DFT results

1. initially bare Si(100), with buckled dimers (p(2×2)), after adsorbing 6.8 Br per nm², removal of one surface atom as SiBr2(g), 1.18 nm² cell: rev-vdW-DF2//r²SCAN+rVV10 (remark: not checked against measurements; an upper bound) removal energy (at the easiest site found, with any ligands taken from the surface) 4.81 eV